Calculated properties

## Cu substituting for Al at the (211) twin boundary in θ-CuAl2, 1.36 at/nm² of solute
DFT (PBEsol) results
remark: not checked against measurements; may include another fault beside the boundary
energy of segregation from the same kind of site in bulk CuAl2 to the most stable site (negative if bound): -0.46 eV